DFT results

HISS predicts that Zn3Al in C2/m (+2% biaxial strain in the (010) plane) (remark: doubtful) has an average band velocity magnitude at EF of 14.55 10⁵ m/s.